Calculated properties

hexagonal SrAlSi(11-20) (space group #187) (film 10.6 angstroms in thickness) was studied in DFT (r2SCAN), where its average nearest-neighbour interatomic distance equals 2.747 Å, its slab thickness between the outermost nuclei equals 9.070 Å and its minimum nearest-neighbour distance equals 2.408 Å.

A (10-10) film of MgTe (about 7 Å thick, with Se for the outermost Te) was studied in PBEsol+D4, where its calculated lowest direct bandgap equals 1.565 eV.

A neutral K vacancy in K2PtF6 (space group P-3) (27-atom cell) was studied in WC, where its total spin magnetic moment of the cell equals 1 Bohr magnetons and its largest on-site spin moment equals 0.164 Bohr magnetons.

Cd3S2Te (space group I-4m2) was studied in MACE-MPA-0 (machine-learned potential), where its highest Γ-point phonon frequency of the simulation cell equals 255.8 1/cm.

CsCl-type ScRh(1 1 0) (film 13.5 angstroms in thickness) was studied in DFT (r2SCAN), where its electron work function equals 4.03 eV.

Within PBE+D3, a two-dimensional (2D) nanosheet of InBr₃ (indium(III) bromide) is found to have a highest Γ-point phonon frequency of the simulation cell of 218.2 1/cm.

Within DFT (r2SCAN), lead replacing platinum (PbPt) in L11 PtPd (site fraction 1/16) (remark: doubtful: it includes the strain energy of another functional's geometry) is found to have a substitution energy E_sub of -0.35 eV.

Within vdW-DF-cx, orthorhombic NbW₂(1 0 0) (space group #69) (film 6.4 angstroms in thickness) (remark: doubtful: it includes the strain energy of another functional's geometry) is found to have a surface energy per unit area of 4.00 J m-2.

Within DFT (PBE), a (111) surface slab of Ag (silver) (around 9 angstroms thick, outermost silver swapped out for copper) is found to have a density of states within about 0.2 eV of the Fermi energy of 0.303 states/eV per atom.

orthorhombic TiTaW₂(0 1 0) (space group #35) (film 9.0 angstroms in thickness) was studied in DFT (r2SCAN), where its density of states within about 0.2 eV of the Fermi energy equals 1.123 states/eV per atom.

orthorhombic TiNiS₂(0 1 0) (space group #44) (film 5.6 angstroms in thickness) was studied in DFT (PBEsol), where its electron work function equals 4.81 eV.

Within DFT (LDA), the (11-20) surface of In2Bi (space group P-6m2) (8.1 Å film) (remark: doubtful: it includes the strain energy of another functional's geometry) is found to have a surface energy per unit area of 0.45 J m-2.

A two-dimensional (2D) nanosheet of Ta₃CrSe₈ was studied in hybrid DFT (HSE06), where its total magnetic moment per atom equals 0.16 μB per atom.

Within DFT (PBEsol), Mn substituting for Co in Co (space group Fm-3m) (3.7% Mn) is found to have a density of states within about 0.4 eV of the Fermi energy of 1.114 states/eV per atom, a degree of spin polarisation around E_F of -57.69 %, a total spin magnetic moment of the cell of 45.55 Bohr magnetons and a largest on-site spin moment of 2.707 Bohr magnetons.

Within DFT (PBE), a neutral Cs interstitial in CsCl-type CsH (space group Pm-3m) (32-atom cell, Cs-rich) is found to have a defect formation enthalpy ΔH_f of 3.53 eV.

cubic Ta₃TiC₄ (space group #221) was studied in DFT (r2SCAN) (remark: doubtful), where its density of states within about 0.4 eV of the Fermi energy equals 0.323 states/eV per atom.